Crystal & Space group & Theory & Mean plasma frequency [eV] \\
\hline
Cu$_{5}$ZnP & P4/mmm & r2SCAN, from the Fermi surface & 6.57 \\